Computed values

## sodium disilicate [P2_1/c]
hybrid DFT (HSE06) results
calculated bandgap: 6.4 eV

## Sr2CuUS5 [Cmc2_1]
hybrid DFT (HSE06) results
calculated bandgap: 1.0 eV

## Ag6OsF12 [R-3]
hybrid DFT (HSE06) results
calculated bandgap: 0.2 eV

## ordered Sr1.5Ca0.5Ge [Ibam]
hybrid DFT (HSE06) results
calculated bandgap: 0.8 eV